DFT results

GGA-PBEsol predicts that Sr6Sb3O2 (space group I4/mmm) has a lowest optical phonon at the zone centre (negative if imaginary) of 39.54 cm⁻¹.